Computed values

The (110) surface of LaSc5Al4 (P4/mmm) (9.5 Å film) was studied in DFT-HSE06, where its work function equals 3.43 eV.

Within BLYP, Rh$_4$LiSn$_7$ (C2/m) (close pair) is found to have a density of states within about 0.4 eV of the Fermi level of 0.458 states/eV per atom.

As substituting for Si (8-fold site) in ScRh3Si7 (R-3c) (1 in 28) was studied in MS-PBEl, where its density of states within about 0.4 eV of the Fermi level equals 0.247 states/eV per atom.

A neutral Sn-site vacancy in BaAu$_2$AlSn (P4/nmm) (30-atom cell) was studied in DFT-HSE06, where its density of states within about 0.4 eV of the Fermi level equals 0.395 states/eV per atom.